| crystal | case | method | remark | result |
|---|---|---|---|---|
| amorphous GaZnO_x (Ga/Zn = 2/1) | Ga atom (bonded to 4 O; 3.52 Å from the defect) at an O vacancy (charge 0; the missing O was bonded to 2 Ga and 2 Zn; nearest metals Zn at 2.1 Å, Ga at 2.2 Å, Ga at 2.2 Å, Zn at 2.3 Å and Ga at 3.5 Å) | LAK on r2SCAN geometries | such values missed their lab check; a learned potential made the glass | ⁷¹Ga quadrupole coupling constant (C_Q) 7.4 MHz |
| bond cleavage in AlH(CH<sub>3</sub>)<sub>2</sub>* yielding Al(CH<sub>3</sub>)<sub>2</sub>* and H* on the Al/Ir-terminated (110) facet of IrAl decorated with Ir adatoms at 15.6 nm⁻² | 1.02 nm² of surface per periodic cell | harmonic transition-state theory on RPBE//rev-vdW-DF2 | a bond is so stretched that an adsorbate may be little more than its pieces; a pose with a barely broken bond is lower; an adsorbed state may be short-lived; it may split as it lands | base-10 logarithm of the forward reaction rate constant in s⁻¹ at 200 °C 9.1; base-10 logarithm of the forward reaction rate constant in s⁻¹ at 300 °C 9.9; base-10 logarithm of the forward reaction rate constant in s⁻¹ at 400 °C 10.4 |
| 4H-SiC | Be dopant on a Si site neighboring a F dopant on a C site, 4H polytype, charge +1, on the C site with 4 Si at 1.89 Å and the Si site with 4 C at 1.89 to 1.90 Å, atom: F with 2 Si at 1.91 to 1.92 Å, part of the defect | r2SCAN ΔSCF | such values missed their lab check, which had only other elements | F 1s binding energy minus that of fluorine substituting for carbon in charge state +1 0.27 eV; initial-state F 1s binding-energy shift with respect to the F_C defect with charge +1 0.51 eV; final-state contribution to the F 1s core-level shift relative to F on the C site in charge state +1 -0.24 eV |
| Si<sub>0.5</sub>Ge<sub>0.5</sub>(100)-(2×1) with one H per dimer atom and 3.3 Cl per nm² substituted for H | recoil ejection of SiCl from the surface, single 8.046 eV recoil event, entire SiCl fragment knocked perpendicularly away from the surface, initially held by 3 Si–Ge bonds with its Si atom 1.93 Å lower than the highest atom, lateral cell area 1.22 nm², 0 K | r2SCAN molecular dynamics | - | outward normal displacement Δz of SiCl at 126.7 fs 3.52 angstrom; outward normal displacement Δz of SiCl at 161.9 fs 4.01 angstrom; outward normal displacement Δz of SiCl at 205.9 fs 4.52 angstrom |
| theta-Al<sub>2</sub>O<sub>3</sub> | N dopant on an O site neighboring a vacancy on the Al sublattice, charge 0, at a 3-fold site of O, Cs symmetry, atom: the defect's N, with 1 O as neighbours | r2SCAN | - | single-atom spring constant k<sub>max</sub> along the stiffest direction with all other atoms clamped 54.7 eV/Å²; on-site force constant along the intermediate principal axis (all other atoms fixed) 5.36 eV/Å²; on-site force constant along the softest direction (all other atoms fixed) 3.74 eV/Å² |
| subsurface interstitial H under the Mo(111) surface | 1.9 H atoms/nm², most stable site 2.15 to 4.3 Å deep | BEEF-vdW on rescaled rev-vdW-DF2 geometries | the same calculation in rev-vdW-DF2 missed its lab check on pure metals | relative energy (on-surface hydrogen taken as zero) 1.11 eV |
| uncovered (111) face of copper | Al atom (bonded to 4 Cl) of intact adsorbed Al2Cl6, 1.14 nm⁻² coverage | r2SCAN+rVV10 | partly dissociated, with a bond stretched by over 18%; at best metastable, as a reacted form is lower | shortest Al–Cl bond length 2.08 angstrom; largest bonded Al–Cl distance 2.24 angstrom; z coordinate relative to the highest non-hydrogen atom of the slab without adsorbate 3.6 angstrom |
| gas-phase dissociation NbCl4(OiPr)⁺ → NbCl3(OiPr) + Cl⁺ | - | ωB97M-V//ωB97X-D3(BJ) | not checked against measurements; the ion is at best metastable | 0 K dissociation energy 6.52 eV |